PET-OMAD-S (machine-learned potential) predicts that TiSiC2 (space group P3m1) has a lowest zone-centre optic mode frequency (negative when imaginary) of 50.26 1/cm. PET-OMat-S (machine-learned potential) predicts that thortveitite-type magnesium pyroarsenate (space group C2/m) (+3% biaxial strain in the (010) plane, other dimensions held) has a lowest zone-centre optic mode frequency (negative when imaginary) of -88.34 1/cm. r²SCAN predicts that ZrHfO4 (space group P-4m2) has a calculated Eg of 4.85 eV. r²SCAN predicts that MoTi3N2 (space group Imm2) (-3% biaxial strain in the (100) plane) has an a-axis length of 4.305 angstrom, a lattice parameter b of 4.051 angstrom, a c-axis length of 8.338 angstrom, a density of 6.112 g/cm³, a mean nearest-neighbor separation of 2.021 angstrom and a d_min(Ti–first shell) of 1.975 angstrom. PET-OMAD-S+D3(BJ) (machine-learned potential) gives InSb3S6 (space group R3m) (remark: without LO-TO splitting) a highest Γ-point phonon frequency of 304 1/cm. EAM (force field) gives Zr2FeCu3 (space group R-3m) a lowest zone-centre optic mode frequency (negative when imaginary) of 101.1 1/cm. Experimentally, AuSb2 (aurostibite, Pa-3) has a density of 9.91 g/cm³ (calculated from X-ray cell). GGA-PBEsol predicts that gold diantimonide (space group Fm-3m) (remark: doubtful) has a density of 9.421 g/cm³. HSE predicts that GaScYN3 (space group P3m1) (on the lattice of YScInN3) has a calculated lowest direct bandgap of 2.901 eV.